Formula & Symmetry & System & Theory & Remark & Result \\
\hline
Mn4PSbAs2 & Cm & - & r²SCAN & doubtful: this method may have relaxed the cell to another structure than the given one & formation enthalpy -0.38 eV atom⁻¹ \\
(112̄0) RuRh₂Pd surface & No. 166 & 5.4 Å film & HSE12 & doubtful: it includes the strain energy of another functional's geometry & surface energy γ 2.51 J m⁻² \\
(1 0 0) BaLaNiRuO₆ surface & No. 82 & 5.5 Å film & GGA-PBEsol & - & work function φ 4.19 eV \\
Ti₅Se₄ & No. 87 & W atom occupying a Ti lattice site (W_Ti) (7-fold site), 1 in 15 & HSE & - & substitution energy 1.82 eV \\